Simulation summary

tetragonal Ru2Al3 (space group No. 139), at 7.5 GPa
functional: BEEF-vdW
calculated band gap: 0.00 eV

trigonal Co8NiAg (space group No. 156)
functional: PET-OMat-S (machine-learned potential)
E_form: 0.11 eV atom⁻¹

orthorhombic Au2SiSe3 (space group No. 36), in the Ag2SiSe3 lattice
functional: SCAN
remark: doubtful
harmonic mean of the directional hole effective masses: 0.875 m_0

hexagonal Ti4NiGaN2 (space group No. 187), under uniaxial strain of -1% in the [1-100] direction
functional: BLYP
calculated band gap: 0.00 eV

triclinic C6H8O4 (space group No. 1), biaxially strained by +1.2% in the (010) plane
functional: HSE06+BSE
binding energy of the lowest zero-momentum exciton: 2.456 eV

trigonal Fe2Si (space group No. 164), under uniaxial strain of +0.8% in the [0001] direction
functional: HSE06
calculated band gap: 0.00 eV

AuScSe2 (space group P3m1), on the lattice of AgScSe2
functional: MGGAC
average electron effective mass: 0.80 m_0

orthorhombic HfGe7N8O4 (space group No. 44)
functional: SCAN
calculated band gap: 0.38 eV

orthorhombic NbAg2 (space group No. 71)
functional: r2SCAN
DOS within ~0.2 eV of EF: 0.416 states/eV per atom
average Fermi velocity: 4.369 10⁵ m/s

triclinic CH8N4O4Se (space group No. 2)
functional: vdW-DF2
remark: doubtful: it includes the strain energy of another functional's geometry
E_form: -0.35 eV atom⁻¹

trigonal InSb4Te7 (space group No. 164), (0001) biaxial strain, ε∥ = +1.6%, ε⊥ = 0
functional: r²SCAN+D3(BJ)
calculated band gap: 0.00 eV

rhombohedral InGa3Al3P7 (space group No. 160)
functional: PET-OMAD-S (machine-learned potential)
E_form: -0.43 eV atom⁻¹